Simulation summary

gas-phase ion-pair formation e⁻ + SiHMe(OEt) → SiH(OEt)⁺ + CH3⁻ + e⁻ by ωB97M-V//ωB97X-D3(BJ) (remark: not checked against measurements) -> thermochemical threshold at 0 K 10.38 eV
monoclinic HfO2, substitutional copper on the hafnium site (CuHf), net spin 2 μB at charge +1 and 1 μB at charge 0 by HSE06 (remark: the same atoms are lower as another defect; the spin is unsure; the host also self-traps holes; such barriers missed their lab check, and real ones can be far lower) -> classical hole-capture energy barrier from the crossing of the configuration-coordinate curves, initial charge 0 0.10 eV
CH3NH2* → CH3NH* + H* on the Al-terminated θ-CuAl2(001) surface by RPBE//rev-vdW-DF2 (remark: not checked against measurements) -> ΔrE for separately adsorbed species -0.15 eV
amorphous In-Ga-Zn oxide (In:Ga:Zn = 4:1:1), In atom (bonded to 6 O at 2.12 to 2.46 Å), defect-free, quenched sample 2 by HSE06 on r2SCAN geometries (remark: such values missed their lab check, which had only other elements; a learned potential made the glass) -> C_Q (e²qQ/h) of ¹¹⁵In 297 MHz
ScAl7N8 (Cm), interstitial B, an ordered alloy, in the growth that favours it most, with chemical potentials relative to the elements of -0.37 eV for B by r2SCAN with HSE06 band edges (remark: a lower state may be missing; the host itself is unstable; the chemical potentials are unsure; not checked against measurements) -> E_form at the VBM (q = +2) -2.29 eV, E_form at the VBM (q = +1) 0.80 eV, E_form at the VBM (q = 0) 5.26 eV, E_form at the VBM (q = -1) 9.62 eV, E_form at the VBM (q = -2) 14.27 eV, formation energy for EF in the middle of the band gap 3.06 eV
pair of neutral Rb and Mo atoms in vacuum, lowest electronic state found, head-on collision, by centre-of-mass energy by scalar-relativistic LDA (remark: not checked against measurements) -> minimum approach distance at an energy of 1000 eV 0.645 angstrom, minimum approach distance at an energy of 3000 eV 0.4626 angstrom
bare RuAl (110) substrate, surface Ru atom (bonded to 6 Al and 4 Ru, and to Cl of the adsorbate; 0.1 Å above the adsorbate-free surface's top heavy atom; one of 2 alike) beside intact adsorbed SiMe2Cl2, coverage 1.00 per nm² by r2SCAN ΔSCF on r2SCAN+rVV10 geometries (remark: its lab check passed, but had no case like this; its calibration, in a metal, may not carry over; at best metastable, as a reacted form is lower) -> BE(Ru 3d5/2) relative to the Fermi edge with single-line experimental calibration 278.66 eV
(101) surface of α-cristobalite SiO2 with 4.9 single Si-OH groups per nm², MoO2Cl2 adsorbed on a full inhibitor layer of (dimethylamino)trimethylsilane (bound by SiMe3(NMe2) + H* → SiC3H9* + C2H7N; 2.5 per nm²), less one molecule per cell,, 1.63 nm² cell by transition-state theory on r2SCAN+rVV10 (remark: not checked against measurements; with estimated vibrations) -> Arrhenius E_des for intact molecular desorption at 400 °C 0.77 eV, log10 of the pre-exponential for desorption of the adsorbed molecule without reaction, in s⁻¹, at 400 °C 18.1, common logarithm of k_des in s⁻¹ for the molecularly adsorbed species leaving intact at 250 °C 10.7, common logarithm of k_des in s⁻¹ for the molecularly adsorbed species leaving intact at 400 °C 12.4